Calculated properties

At the r2SCAN meta-GGA level, Sc$_2$Ni in Fd$\bar{3}$m shows a Bader partial charge averaged over Sc sites of 1.21 e and a Bader partial charge averaged over Ni sites of -2.04 e.
According to r2SCAN+rVV10, RbY2InSe4 in P-6m2 has a Bader partial charge averaged over Rb sites of 0.79 e, a Bader partial charge averaged over Y sites of 1.96 e, a Bader partial charge averaged over In sites of 0.65 e and a Bader partial charge averaged over Se sites of -1.34 e.
According to r2SCAN meta-GGA, La$_3$Cu$_4$Si$_4$ in Immm has a Bader partial charge averaged over La sites of 1.46 e, a Bader partial charge averaged over Cu sites of -0.24 e and a Bader partial charge averaged over Si sites of -0.86 e.
At the r2SCAN meta-GGA level, pyrite-type silicon diarsenide shows a Bader partial charge averaged over Si sites of 1.05 e and a Bader partial charge averaged over As sites of -0.53 e.
At the r2SCAN meta-GGA level, K$_3$LiBe$_2$H$_8$ in P$\bar{3}$m1 shows a Bader partial charge averaged over K sites of 0.81 e, a Bader partial charge averaged over Li sites of 0.89 e, a Bader partial charge averaged over Be sites of 1.61 e and a Bader partial charge averaged over H sites of -0.82 e.
According to r2SCAN+rVV10, Sn$_4$AsSeS$_2$ in P2/m has a Bader partial charge averaged over Sn sites of 0.95 e, a Bader partial charge averaged over As sites of -0.88 e, a Bader partial charge averaged over Se sites of -0.90 e and a Bader partial charge averaged over S sites of -1.01 e.
According to r2SCAN meta-GGA, CrNi$_3$Pt$_{12}$ in P4/mmm has a Bader partial charge averaged over Cr sites of 1.20 e, a Bader partial charge averaged over Ni sites of 0.55 e and a Bader partial charge averaged over Pt sites of -0.24 e.
According to r2SCAN+rVV10, FrYHgSe$_3$ in Cmcm has a Bader partial charge averaged over Fr sites of 0.82 e, a Bader partial charge averaged over Y sites of 1.98 e, a Bader partial charge averaged over Hg sites of 0.23 e and a Bader partial charge averaged over Se sites of -1.01 e.
At the r2SCAN meta-GGA level, Ca$_2$Rh$_4$GeAs$_3$ in P$\bar{4}$m2 shows a Bader partial charge averaged over Ca sites of 1.42 e, a Bader partial charge averaged over Rh sites of -0.56 e, a Bader partial charge averaged over Ge sites of 0.22 e and a Bader partial charge averaged over As sites of -0.28 e.
At the r2SCAN+rVV10 level, AsSeCl in P2$_1$/c shows a Bader partial charge averaged over As sites of 0.82 e, a Bader partial charge averaged over Se sites of -0.30 e and a Bader partial charge averaged over Cl sites of -0.51 e.
According to r2SCAN meta-GGA, Mn$_2$Rh$_5$AlB$_2$ in P4/mbm has a Bader partial charge averaged over Mn sites of 0.98 e, a Bader partial charge averaged over Rh sites of -0.80 e, a Bader partial charge averaged over Al sites of 1.97 e and a Bader partial charge averaged over B sites of 0.04 e.
According to r2SCAN meta-GGA, KCuF$_5$ in Immm has a Bader partial charge averaged over K sites of 0.92 e, a Bader partial charge averaged over Cu sites of 1.81 e and a Bader partial charge averaged over F sites of -0.55 e.
According to r2SCAN+rVV10, InTeAt in P21/c has a Bader partial charge averaged over In sites of 0.85 e, a Bader partial charge averaged over Te sites of -0.47 e and a Bader partial charge averaged over At sites of -0.39 e.
According to r2SCAN meta-GGA, ThZrGe$_2$O$_8$ in I$\bar{4}$m2 has a Bader partial charge averaged over Th sites of 2.88 e, a Bader partial charge averaged over Zr sites of 2.77 e, a Bader partial charge averaged over Ge sites of 2.46 e and a Bader partial charge averaged over O sites of -1.32 e.
According to r2SCAN meta-GGA, SrAgSn$_2$ in Cmcm has a Bader partial charge averaged over Sr sites of 1.35 e, a Bader partial charge averaged over Ag sites of -0.45 e and a Bader partial charge averaged over Sn sites of -0.45 e.
According to r2SCAN meta-GGA, NbNi$_3$Zn$_2$ in P4/mmm has a Bader partial charge averaged over Nb sites of 0.85 e, a Bader partial charge averaged over Ni sites of -0.42 e and a Bader partial charge averaged over Zn sites of 0.21 e.
At the r2SCAN meta-GGA level, Ca$_2$Ag$_3$Au$_2$ in C2/m shows a Bader partial charge averaged over Ca sites of 1.42 e, a Bader partial charge averaged over Ag sites of -0.26 e and a Bader partial charge averaged over Au sites of -1.03 e.
At the r2SCAN meta-GGA level, CsRbMgF$_4$ in I4mm shows a Bader partial charge averaged over Cs sites of 0.90 e, a Bader partial charge averaged over Rb sites of 0.89 e, a Bader partial charge averaged over Mg sites of 1.79 e and a Bader partial charge averaged over F sites of -0.90 e.
According to r2SCAN+rVV10, NaTl$_2$GaI$_4$ in P2/m has a Bader partial charge averaged over Na sites of 0.87 e, a Bader partial charge averaged over Tl sites of 0.58 e, a Bader partial charge averaged over Ga sites of 0.56 e and a Bader partial charge averaged over I sites of -0.65 e.
According to r2SCAN meta-GGA, Sc2Ni3Ga5 in Cmc21 has a Bader partial charge averaged over Sc sites of 1.55 e, a Bader partial charge averaged over Ni sites of -0.84 e and a Bader partial charge averaged over Ga sites of -0.12 e.
At the r2SCAN+rVV10 level, ZrSnF6 in Cmme shows a Bader partial charge averaged over Zr sites of 2.90 e, a Bader partial charge averaged over Sn sites of 1.70 e and a Bader partial charge averaged over F sites of -0.77 e.
According to r2SCAN meta-GGA, ZrRh$_4$Al$_5$ in P4/mmm has a Bader partial charge averaged over Zr sites of 0.73 e, a Bader partial charge averaged over Rh sites of -2.18 e and a Bader partial charge averaged over Al sites of 1.60 e.
According to r2SCAN+rVV10, Sn3O4 in P21/c has a Bader partial charge averaged over Sn sites of 1.76 e and a Bader partial charge averaged over O sites of -1.32 e.
According to r2SCAN+rVV10, C$_5$H$_2$Br$_2$S$_3$ in P2$_1$/c has a Bader partial charge averaged over C sites of -0.18 e, a Bader partial charge averaged over H sites of 0.09 e, a Bader partial charge averaged over S sites of 0.23 e and a Bader partial charge averaged over Br sites of 0.00 e.